Computed values

amorphous oxide of In and Ga in the atomic ratio 1:2, In atom (neighbours O at 2.10, 2.14, 2.16, 2.43 and 2.44 Å; nearest metal Ga at 2.90 Å; 3.36 Å from the defect) with the most spin in its sphere at an O vacancy holding one H (charge 0; as H on metal; the missing O was bonded to 1 In and 2 Ga; nearest metals Ga at 1.7 Å, Ga at 1.9 Å, Ga at 3.0 Å, Ga at 3.2 Å and In at 3.3 Å) by HSE06 on r2SCAN geometries (remark: not checked against measurements; a learned potential made the glass; it may ionize in a larger cell; this method's Ga and In couplings were 30 to 70% too small in two measured radicals; the isotropic part lacks core polarization; this form is never the stable one in HSE06) -> isotropic ¹¹⁵In hyperfine coupling 2974 MHz, principal ¹¹⁵In hyperfine value (smallest in size) 2912 MHz, principal ¹¹⁵In hyperfine value (middle in size) 2918 MHz, principal ¹¹⁵In hyperfine value (largest in size) 3090 MHz
amorphous In-Ga-Zn-O (In:Ga:Zn = 1:3:6), In atom (neighbours O at 2.09, 2.10, 2.12, 2.17 and 2.24 Å; nearest metal Zn at 3.07 Å; 3.22 Å from the defect) at an O vacancy with one H 2.8 Å away (charge 0; as H on metal; the missing O was bonded to 2 In, 1 Ga and 1 Zn; the metals nearest to the vacant site are In at 1.2 Å, Zn at 1.9 Å, Ga at 2.5 Å, In at 3.2 Å and Zn at 3.4 Å) by DFT-r2SCAN (remark: not checked against measurements; a learned potential made the glass; it may ionize in a larger cell; this method's Ga and In couplings were 30 to 70% too small in two measured radicals; the isotropic part lacks core polarization; this form is never the stable one in HSE06) -> isotropic ¹¹⁵In hyperfine coupling 80.0 MHz, principal ¹¹⁵In hyperfine value (smallest in size) 79.0 MHz, principal ¹¹⁵In hyperfine value (middle in size) 79.7 MHz, principal ¹¹⁵In hyperfine value (largest in size) 81.4 MHz
amorphous InGaZnO₄ with a low mass density of 4.75 g cm⁻³, In atom (neighbours O at 2.05, 2.13 and 2.16 Å; nearest metal Zn at 3.02 Å; 2.11 Å from the defect) with the most spin in its sphere at an O vacancy (charge +1; the missing O was bonded to 2 In and 1 Zn; nearest metals In at 2.1 Å, Zn at 2.4 Å, Zn at 2.8 Å, Zn at 3.7 Å and Ga at 4.0 Å) by DFT-r2SCAN (remark: not checked against measurements; a learned potential made the glass; this method's Ga and In couplings were 30 to 70% too small in two measured radicals; the isotropic part lacks core polarization; this form is never the stable one in HSE06) -> isotropic ¹¹⁵In hyperfine coupling 6941 MHz, principal ¹¹⁵In hyperfine value (smallest in size) 6843 MHz, principal ¹¹⁵In hyperfine value (middle in size) 6844 MHz, principal ¹¹⁵In hyperfine value (largest in size) 7137 MHz
amorphous In-Ga-Zn oxide (In:Ga:Zn = 1:4:1), In atom (neighbours O at 2.11, 2.13, 2.16, 2.23, 2.24 and 2.27 Å; nearest metal Ga at 3.03 Å; 5.25 Å from the defect) at an O vacancy (charge +1; the missing O was bonded to 2 Ga and 1 Zn; nearest metals Ga at 1.7 Å, Ga at 2.5 Å, Zn at 2.6 Å, Ga at 2.9 Å and Ga at 3.5 Å) by HSE06 on r2SCAN geometries (remark: not checked against measurements; a learned potential made the glass; it may ionize in a larger cell; this method's Ga and In couplings were 30 to 70% too small in two measured radicals; the isotropic part lacks core polarization; this form is never the stable one in HSE06) -> isotropic ¹¹⁵In hyperfine coupling 93.0 MHz, principal ¹¹⁵In hyperfine value (smallest in size) 92.0 MHz, principal ¹¹⁵In hyperfine value (middle in size) 92.0 MHz, principal ¹¹⁵In hyperfine value (largest in size) 97.0 MHz
amorphous oxide of In and Zn in the atomic ratio 1:5, In atom (neighbours O at 2.14, 2.19, 2.23 and 2.42 Å; nearest metal Zn at 3.07 Å; 2.22 Å from the defect) with the most spin in its sphere at an O vacancy holding one H (charge 0; as H on metal; the missing O was bonded to 3 In; nearest metals In at 2.1 Å, In at 2.2 Å, In at 2.8 Å, In at 3.5 Å and Zn at 3.6 Å) by DFT-r2SCAN (remark: not checked against measurements; a learned potential made the glass; it may ionize in a larger cell; this method's Ga and In couplings were 30 to 70% too small in two measured radicals; the isotropic part lacks core polarization; this form is never the stable one in HSE06) -> isotropic ¹¹⁵In hyperfine coupling 6238 MHz, principal ¹¹⁵In hyperfine value (smallest in size) 6158 MHz, principal ¹¹⁵In hyperfine value (middle in size) 6161 MHz, principal ¹¹⁵In hyperfine value (largest in size) 6395 MHz
amorphous In-Ga-Zn-O (In:Ga:Zn = 10:1:1), metal with the most spin at an O vacancy (charge +1) by LAK on r2SCAN geometries (remark: not checked against measurements; a learned potential made the glass; the isotropic part lacks core polarization; such forms are almost never the stable ones; most sites may ionize in a larger cell; some sites ionize in HSE06) -> isotropic ¹¹⁵In hyperfine coupling (mean over 8 sites where that is In) 3112 MHz, isotropic ¹¹⁵In hyperfine coupling (lowest of 8 sites where that is In) 1476 MHz, isotropic ¹¹⁵In hyperfine coupling (highest of 8 sites where that is In) 4710 MHz, scatter (1σ) of the isotropic ¹¹⁵In hyperfine coupling (over 8 sites where that is In) 1120 MHz, isotropic ¹¹⁵In hyperfine coupling (mean over the 4 sites where it's bonded to 4 O) 2681 MHz
amorphous In-Ga-Zn-O (In:Ga:Zn = 2:3:1), metal with the most spin at an O vacancy holding one H (charge 0; with one electron trapped on metals) by LAK on r2SCAN geometries (remark: not checked against measurements; a learned potential made the glass; the isotropic part lacks core polarization; such forms are almost never the stable ones; some sites may ionize in a larger cell; some sites aren't minima in HSE06) -> isotropic ¹¹⁵In hyperfine coupling (mean over 9 sites where that is In) 4016 MHz, isotropic ¹¹⁵In hyperfine coupling (lowest of 9 sites where that is In) 1644 MHz, isotropic ¹¹⁵In hyperfine coupling (highest of 9 sites where that is In) 8297 MHz, scatter (1σ) of the isotropic ¹¹⁵In hyperfine coupling (over 9 sites where that is In) 2264 MHz
In₂O₃ in the amorphous state, In atom (neighbours O at 2.05, 2.08, 2.12 and 2.33 Å; nearest metal In at 3.26 Å; 2.1 Å from the defect) with the most spin in its sphere at an O vacancy with one H 3.3 Å away (charge 0; as H on metal; the missing O was bonded to 3 In; the metals nearest to the vacant site are In at 1.6 Å, In at 2.1 Å, In at 2.4 Å, In at 3.1 Å and In at 3.8 Å) by HSE06 on r2SCAN geometries (remark: not checked against measurements; a learned potential made the glass; this method's Ga and In couplings were 30 to 70% too small in two measured radicals; the isotropic part lacks core polarization; this form is never the stable one in HSE06) -> isotropic ¹¹⁵In hyperfine coupling 1706 MHz, principal ¹¹⁵In hyperfine value (smallest in size) 1639 MHz, principal ¹¹⁵In hyperfine value (middle in size) 1641 MHz, principal ¹¹⁵In hyperfine value (largest in size) 1837 MHz
amorphous In-Ga-Zn-O (In:Ga:Zn = 5:1:6), In atom (neighbours O at 2.06, 2.06, 2.07 and 2.07 Å; nearest metal Zn at 3.03 Å; 2.27 Å from the defect) at an O vacancy (charge +1; the missing O was bonded to 2 In and 2 Zn; nearest metals Zn at 2.1 Å, In at 2.1 Å, Zn at 2.2 Å, In at 2.3 Å and Ga at 3.7 Å) by HSE06 on r2SCAN geometries (remark: not checked against measurements; a learned potential made the glass; the structure isn't a minimum in HSE06; it may ionize in a larger cell; this method's Ga and In couplings were 30 to 70% too small in two measured radicals; the isotropic part lacks core polarization; this form is never the stable one in HSE06) -> isotropic ¹¹⁵In hyperfine coupling 319 MHz, principal ¹¹⁵In hyperfine value (smallest in size) 308 MHz, principal ¹¹⁵In hyperfine value (middle in size) 310 MHz, principal ¹¹⁵In hyperfine value (largest in size) 339 MHz
amorphous oxide of In and Zn in the atomic ratio 5:1, In atom (neighbours O at 2.02, 2.05, 2.10 and 2.13 Å; H at 2.25 Å; nearest metal Zn at 2.97 Å; 2.25 Å from the defect) at an O vacancy with one H 2.5 Å away (charge 0; as H on metal; the missing O was bonded to 3 In and 1 Zn; the metals nearest to the vacant site are In at 2.0 Å, In at 2.4 Å, In at 2.5 Å, In at 2.5 Å and Zn at 3.7 Å) by LAK on r2SCAN geometries (remark: not checked against measurements; a learned potential made the glass; it may ionize in a larger cell; the isotropic part lacks core polarization; this form is never the stable one in HSE06) -> isotropic ¹¹⁵In hyperfine coupling 31.9 MHz, principal ¹¹⁵In hyperfine value (smallest in size) 25.9 MHz, principal ¹¹⁵In hyperfine value (middle in size) 26.7 MHz, principal ¹¹⁵In hyperfine value (largest in size) 43.1 MHz
amorphous In-Ga-Zn-O (In:Ga:Zn = 5:1:3), In atom (neighbours O at 2.02, 2.09, 2.24 and 2.28 Å; nearest metal Zn at 3.17 Å; 1.91 Å from the defect) at an O vacancy with one H 2.3 Å away (charge 0; as H on metal; the missing O was bonded to 3 In and 1 Zn; the metals nearest to the vacant site are In at 1.9 Å, In at 2.0 Å, In at 2.7 Å, Zn at 2.7 Å and In at 3.4 Å) by HSE06 on r2SCAN geometries (remark: not checked against measurements; a learned potential made the glass; the structure isn't a minimum in HSE06; this method's Ga and In couplings were 30 to 70% too small in two measured radicals; the isotropic part lacks core polarization; this form is never the stable one in HSE06) -> isotropic ¹¹⁵In hyperfine coupling 1304 MHz, principal ¹¹⁵In hyperfine value (smallest in size) 1239 MHz, principal ¹¹⁵In hyperfine value (middle in size) 1244 MHz, principal ¹¹⁵In hyperfine value (largest in size) 1429 MHz
amorphous oxide of In and Ga in the atomic ratio 1:1, In atom (neighbours O at 2.07, 2.13, 2.21, 2.23, 2.27 and 2.30 Å; nearest metal Ga at 3.02 Å; 4.58 Å from the defect) at an O vacancy with one H 3.1 Å away (charge 0; as H on metal; the missing O was bonded to 1 In and 2 Ga; the metals nearest to the vacant site are Ga at 1.9 Å, Ga at 2.2 Å, In at 2.2 Å, Ga at 2.6 Å and Ga at 3.5 Å) by HSE06 on r2SCAN geometries (remark: not checked against measurements; a learned potential made the glass; it may ionize in a larger cell; this method's Ga and In couplings were 30 to 70% too small in two measured radicals; the isotropic part lacks core polarization; this form is never the stable one in HSE06) -> isotropic ¹¹⁵In hyperfine coupling 119 MHz, principal ¹¹⁵In hyperfine value (smallest in size) 117 MHz, principal ¹¹⁵In hyperfine value (middle in size) 117 MHz, principal ¹¹⁵In hyperfine value (largest in size) 123 MHz
amorphous In-Ga-Zn oxide (In:Ga:Zn = 2:1:2), In atom (neighbours O at 2.08, 2.13, 2.16, 2.17 and 2.19 Å; nearest metal Ga at 3.07 Å; 2.22 Å from the defect) at an O vacancy with one H 3.3 Å away (charge 0; as H on metal; the missing O was bonded to 1 In, 1 Ga and 1 Zn; the metals nearest to the vacant site are In at 1.7 Å, Zn at 2.1 Å, In at 2.2 Å, Ga at 3.4 Å and In at 3.5 Å) by LAK on r2SCAN geometries (remark: not checked against measurements; a learned potential made the glass; the isotropic part lacks core polarization; this form is never the stable one in HSE06) -> isotropic ¹¹⁵In hyperfine coupling 252 MHz, principal ¹¹⁵In hyperfine value (smallest in size) 226 MHz, principal ¹¹⁵In hyperfine value (middle in size) 228 MHz, principal ¹¹⁵In hyperfine value (largest in size) 302 MHz
amorphous In-Ga-Zn-O (In:Ga:Zn = 2:1:1), In atom (neighbours O at 2.12, 2.13, 2.17, 2.17, 2.19 and 2.61 Å; nearest metal Ga at 3.04 Å; 4.5 Å from the defect) at an O vacancy with one H 2.0 Å away (charge 0; as H on metal; the missing O was bonded to 1 In, 1 Ga and 1 Zn; the metals nearest to the vacant site are Ga at 1.7 Å, In at 2.3 Å, Zn at 2.6 Å, Zn at 2.9 Å and Ga at 3.4 Å) by DFT-r2SCAN (remark: not checked against measurements; a learned potential made the glass; this method's Ga and In couplings were 30 to 70% too small in two measured radicals; the isotropic part lacks core polarization; this form is never the stable one in HSE06) -> isotropic ¹¹⁵In hyperfine coupling 35.7 MHz, principal ¹¹⁵In hyperfine value (smallest in size) 34.9 MHz, principal ¹¹⁵In hyperfine value (middle in size) 35.0 MHz, principal ¹¹⁵In hyperfine value (largest in size) 37.2 MHz